Simulation summary

WMo₂S₅Te, neutral S-site vacancy (site 2 of 5) in a sheet, 27-site supercell / DFT-HSE06 / out-of-plane distance between the outermost atoms 3.524 Å / average outward displacement of the defect's nearest neighbors -0.021 Å / largest displacement magnitude among host-lattice atoms 0.069 Å